Computed values

Li2TeO3 [C2/c, #15], atomically thin sheet, 2L / GLLB-SC / computed band gap Eg: 5.50 eV
ZrTiSeS3 [Amm2, #38] / DFT (PBEsol) / volume: 21.6 Å^3/atom
HfTi2C3 [P-3m1, #164], neutral interstitial O, 24-site supercell, all Δμ = 0 relative to the elemental phases / DFT (r2SCAN) / formation enthalpy: 1.31 eV
CdO [P42/mnm] / PBE+D3 (remark: doubtful: it includes the strain energy of another functional's geometry) / formation enthalpy: -1.04 eV atom⁻¹ [measured: CdO (monteponite, Fm-3m): formation enthalpy -61.7 kcal/mol (298 K)]